Computed values

With rev-vdW-DF2, we obtain for BOC(CH$_3$)(CHC(CH$_3$)(O))/Mo(321) (remark: some starts fell apart, so it may be short-lived) a shortest B–Mo bond length between adsorbate and surface of 2.23 Å, a shortest O–Mo bond length between adsorbate and surface of 2.09 Å, a shortest C–Mo bond length between adsorbate and surface of 2.27 Å, a B–O bond length in the adsorbate of 1.44 Å, a longest oxygen-carbon bond length in the adsorbate of 1.46 Å and a longest C-C bond length in the adsorbate of 1.50 Å.